Calculated properties

With r²SCAN, we obtain for ordered Sc<sub>2</sub>Sn<sub>0.5</sub>Si<sub>0.5</sub>S in I-4m2, No. 119 (remark: without LO-TO splitting) a highest optical phonon frequency at Γ of 316 1/cm.

Calculations on MoFe<sub>2</sub>Ni<sub>5</sub> in I4/mmm, No. 139 with r²SCAN (remark: doubtful; without LO-TO splitting) yield a highest optical phonon frequency at Γ of 288 1/cm.

Calculations on CrFeRhGe in F-43m with MACE-MPA-0 (machine-learned potential) (remark: without LO-TO splitting) yield a highest optical phonon frequency at Γ of 202 1/cm.

Calculations on Ag<sub>5</sub>Pt<sub>2</sub> in I4/mmm, No. 139 with PBEsol (remark: without LO-TO splitting) yield a highest optical phonon frequency at Γ of 182 1/cm.

With PBEsol, we obtain for PbBiSe2F in P4/nmm (remark: without LO-TO splitting) a highest optical phonon frequency at Γ of 280 1/cm.

With PET-MAD-S 1.6 (machine-learned potential), we obtain for ordered ZnS<sub>0.5</sub>Se<sub>0.25</sub>Te<sub>0.25</sub> in I-42m, No. 121 (remark: without LO-TO splitting) a highest optical phonon frequency at Γ of 289 1/cm.

With HSE06, we obtain for SrIr<sub>2</sub>SiGe in I4mm, No. 107 (remark: without LO-TO splitting) a highest optical phonon frequency at Γ of 373 1/cm.

Calculations on Ga<sub>5</sub>N<sub>2</sub>Sb<sub>3</sub> in R3m, No. 160 with PET-OMat-S (machine-learned potential) (remark: without LO-TO splitting) yield a highest optical phonon frequency at Γ of 574 1/cm.

With rVV10, we obtain for C<sub>11</sub>H<sub>15</sub>CuCl<sub>2</sub>N<sub>2</sub>O<sub>2</sub> in P1, No. 1 (under an applied pressure of 1 GPa) (remark: doubtful: the cell isn't fully relaxed; without LO-TO splitting) a highest optical phonon frequency at Γ of 3367 1/cm.

With SevenNet-0 (machine-learned potential), we obtain for Hf<sub>4</sub>NiSb in P4/mcc, No. 124 (remark: without LO-TO splitting) a highest optical phonon frequency at Γ of 274 1/cm.

With MACE-MPA-0 (machine-learned potential), we obtain for TaPt6Sb in P4/mmm (remark: without LO-TO splitting) a highest optical phonon frequency at Γ of 157 1/cm.

Calculations on MgIn2Te4 in Ama2 with PBEsol (remark: without LO-TO splitting) yield a highest optical phonon frequency at Γ of 271 1/cm.